DFT results

Crystal, System, Theory, Remark, Result
(101) face of alpha-cristobalite (SiO2) bearing 4.9 silicon-bonded CH3 groups per square nanometer, "Xe atom (in FXe; bonded to F, and to C of the surface) of reacted XeF2 (split into CH3FXe (with CH3 from the slab, with no bond to the surface) and F (on Si)), coverage 0.61 per nm²", r²SCAN+rVV10, other products may be lower, internuclear distance of the xenon-fluorine bond 2.17 Å; interatomic distance of the Xe-C bond (adsorbate to substrate) 2.22 Å; vertical position with respect to the top non-H surface atom prior to adsorption 2.3 Å
monoclinic Ga2O3, "interstitial nitrogen (N_i), net spin 1 μB at charge +4 and 0 μB at charge +3", DFT (r2SCAN), the same atoms are lower as another defect; one charge would lose its carrier to a band; from an extrapolated curve; such values missed their lab check, "reorganisation energy λ for q = +4, starting at the q = +3 equilibrium geometry 1.45 eV; Huang–Rhys S of the final charge state +4 after a vertical transition at the geometry of charge state +3 36"
clean Mo(110), "tricarbonyl(cycloheptatriene)molybdenum adsorbed on a full inhibitor layer of trimethoxy(propyl)silane (bound by Si(nPr)(OMe)3 → SiC5H13O2* + CH2O* + ½ H2; 2.0 per nm²), 1.54 nm² cell", r²SCAN+rVV10, it binds more strongly between the inhibitors, "shortest intermolecular H···H contact (molecule to inhibitor) 2.08 Å; Δz of the precursor's Mo from the undisturbed layer's top heavy atom, positive above it 1.6 Å; Bader charge of the adsorbate -0.03 e"
gas-phase dissociative ionization e⁻ + NbEtF4 → NbEtF3⁺ + F + 2 e⁻, -, PBE0-D3(BJ)//ωB97X-D3(BJ), not checked against measurements, thermodynamic threshold (T = 0 K) 12.52 eV